We ran LDA on the (110) surface of tetragonal GaGe2Sb (space group I-42d) (6.3 Å thick) (remark: doubtful: it includes the strain energy of another functional's geometry) and found that its surface energy per unit area is 0.8 J/m^2.

When the (010) surface of orthorhombic AuSn (space group Pnma) (10.7 Å thick) is calculated with PET-OMat-S (machine-learned potential), the surface energy per unit area is 0.5 J/m^2.

When the (10-10) surface of IrNi2Sb6 (space group P-31m) (11.5 Å film) is calculated with r²SCAN+rVV10 (remark: doubtful: it includes the strain energy of another functional's geometry), the surface energy per unit area is 1.2 J/m^2.

When the (110) surface of CoNi4 (space group I4/m) (3.9 Å film) is calculated with r2SCAN, the surface energy per unit area is 2.7 J/m^2.